Computed values

PET-OMAD-S (machine-learned potential) gives ordered Ba0.2Ca0.8Te (space group C2/m, #12) an E_f of -1.66 eV atom⁻¹.

r2SCAN+rVV10 gives In4Hf2SnO12 (space group P1) (remark: doubtful: it includes the strain energy of another functional's geometry) an E_f of -2.55 eV atom⁻¹.